DFT results

Q: What does GGA-PBEsol give for diffusion of C along a Σ9 (114)[1-10] symmetrical tilt grain boundary in body-centred cubic Mo (remark: the same calculation in r2SCAN missed its lab check)?
A: The ΔE for moving the solute from its most stable bulk Mo site to the segregation site (negative = downhill) is -2.77 eV.